DFT results

We ran RPBE on tetragonal zirconium oxide (-4.5% equibiaxial strain in (100)) (remark: doubtful) and found that its hole mass (harmonic mean over directions) is 1.306 m_e.
We ran WC on monoclinic hafnium zirconate (HfZrO<sub>4</sub>) (P2<sub>1</sub>/m, #11) (-0.5% equibiaxial strain in (010)) (remark: doubtful: the differences between the cells may be largely numerical noise or rounding) and found that its hole mass (harmonic mean over directions) is 1.201 m_e.
When NbCl5 (I4/m) is calculated with r²SCAN+D3(BJ) (remark: doubtful), the hole mass (harmonic mean over directions) is 3.640 m_e.
We ran PBE+D4 on trigonal Mg<sub>3</sub>ZnO<sub>4</sub> (P3m1, #156) (-1.5% equibiaxial strain in (11-20)) and found that its hole mass (harmonic mean over directions) is 1.055 m_e.
We ran LDA on rhombohedral Sc<sub>4</sub>InN<sub>5</sub> (R-3m, #166) (+2% equibiaxial strain in (0001)) and found that its hole mass (harmonic mean over directions) is 0.578 m_e and its mean in-plane stress, positive in tension is 9.247 GPa.
When alpha-lithium metaaluminate is calculated with r²SCAN+D3(BJ), the hole mass (harmonic mean over directions) is 1.729 m_e.
We ran PBE on tetragonal PbWO<sub>5</sub> (I4mm, #107) (remark: doubtful) and found that its hole mass (harmonic mean over directions) is 1.704 m_e.
We ran rSCAN on Sc2PbHfO6 (R-3) (at 3 GPa) and found that its hole mass (harmonic mean over directions) is 2.385 m_e.